| Compound | Space group | Case | Method | Remark | Result |
|---|---|---|---|---|---|
| the gas-phase ion-pair formation e⁻ + IrCl3 → IrCl2⁺ + Cl⁻ + e⁻ | - | - | CCSD(T)//ωB97X-D3(BJ) | not checked against measurements | thermochemical threshold energy at 0 K 8.85 eV |
| gaseous Sb(NMe2)3 | - | name: tris(dimethylamido)antimony | binary-encounter-Bethe (BEB) theory on Hartree-Fock orbitals with an ωB97M-V threshold | not checked against measurements | total electron-impact ionization cross section at 8 eV 0.0974 Å²; total electron-impact ionization cross section at 10 eV 0.777 Å²; total electron-impact ionization cross section at 12 eV 1.93 Å²; total electron-impact ionization cross section at 15 eV 4.25 Å²; total electron-impact ionization cross section at 20 eV 9.96 Å²; total electron-impact ionization cross section at 30 eV 18.7 Å² |
| bismuth-doped Hf0.5Zr0.5O2, antipolar orthorhombic phase (Pbca), 12.5% of cation sites doped, 3.12% of oxygen sites vacant as compensation | - | no applied stress, one SQS realization with cell contents Hf14Zr14Bi4O62 | r2SCAN+rVV10 | - | volume per cation site 34.34 Å³ |
| amorphous MoO3 with an OH density of 4.1 nm⁻², as a model of native Mo oxide | - | reaction C3H9OSi* + H2 → C3H10OSi + H* at a full inhibitor layer of (dimethylamino)trimethylsilane (bound by SiMe3(NMe2) + H* → SiC3H9* + C2H7N; 2.7 per nm²), simulation cell cross-section 1.46 nm² | ωB97M-V//r2SCAN+rVV10 | r2SCAN+rVV10 missed its lab check on layers' densities and losses; a higher saddle may lie on the way; one patch of a glass that a learned potential made | transition-state energy (relative to the separated reactants) 1.42 eV |
| amorphous SiO2 layer between (001)-oriented TiN electrodes with an additional 1.7 oxygen atoms per square nanometre | - | O atom (bonded to 2 Si at 1.62 to 1.71 Å with an angle of 96°; 2.5 Å from the defect's centre; 3.8 Å into the amorphous SiO2 from the electrode's outer plane) at interstitial H (2.0 Å into the amorphous SiO2 from the electrode's outer plane) in a stack | r2SCAN ΔSCF | atoms' shifts narrowly missed their lab check; one small model of the interface | core-level O 1s binding-energy shift (relative to the same atom without the defect) -1.21 eV |
| Mo(321) with adsorbed CH | - | - | rev-vdW-DF2 | this method missed its lab check | formation energy (against CH4(g) and H2(g)) 0.41 eV |
| gaseous ZrPh(NMe2)3 | - | - | PBE0-D3(BJ) | - | Zr-C distance (centre to ligand) 2.270 Å; Zr-N distance (centre to ligand) 2.032 Å; intrinsic atomic orbital charge on the central Zr 1.34 e; Bader charge on the central Zr 2.33 e |
| cubic BAs | #216 | interstitial C (C_i), charge state +1, 1 unpaired electron, free-carrier scattering neglected, defect concentration 1 × 10²⁰ cm⁻³, T = 300 K, RTA | r2SCAN + T-matrix and Boltzmann transport | this method missed its lab check on dopants that give free carriers; leaves out scattering by the defect's spin or reorientation | phonon frequency (below which 50% of the heat is carried) 4.0 THz; phonon mean free path (below which 50% of the heat is carried) 160 nm |